We ran r²SCAN on LaPd2Zn (R-3m) and found that its ΔE_f is -0.77 eV/atom.

When YPdGa6 (P4/mmm) is calculated with r²SCAN, the ΔE_f is -0.47 eV/atom.

We ran r2SCAN+rVV10 on ScCl₃·6H₂O (P2₁/c, #14) and found that its ΔE_f is -1.37 eV/atom. Experiment gives ScCl3(H2O)6 (phase not stated) a formation enthalpy of -2798.7 kJ/mol (298 K).

We ran r²SCAN on SrCaPtZn (Amm2) and found that its ΔE_f is -0.65 eV/atom.

When Rb₂AgCdBr₅ (Cmc2₁, #36) is calculated with r2SCAN+rVV10, the ΔE_f is -1.33 eV/atom.

We ran r²SCAN on Ag₈Cr₃O₁₂I₂ (P6₃/m, #176) and found that its ΔE_f is -1.05 eV/atom.

We ran r2SCAN+rVV10 on Ag₂AuTe₂ (C2/m, #12) and found that its ΔE_f is 0.00 eV/atom.

When V₂Fe₃Si (P6₃/mmc, #194) is calculated with r²SCAN, the ΔE_f is -0.23 eV/atom.

When C₆H₄N₂S₂ (P2₁2₁2₁, #19) is calculated with r2SCAN+rVV10, the ΔE_f is 0.10 eV/atom.

We ran r²SCAN on NiRuGa₂ (P4/mmm, #123) and found that its ΔE_f is -0.40 eV/atom.

When Ba2ZnNbO6 (Fm-3m) is calculated with r²SCAN, the ΔE_f is -2.65 eV/atom.

We ran r²SCAN on Ca2MgRuO6 (C2/m) and found that its ΔE_f is -2.35 eV/atom.

When Na3IrCl6 (P21/c) is calculated with r²SCAN, the ΔE_f is -1.52 eV/atom.

When Na₄MnCr₃Se₈ (R3̄m, #166) is calculated with r²SCAN, the ΔE_f is -1.08 eV/atom.

We ran r²SCAN on Mg2AuGa2 (C2/m) and found that its ΔE_f is -0.32 eV/atom.

We ran r²SCAN on Li₂H₂Te (Immm, #71) and found that its ΔE_f is -0.64 eV/atom.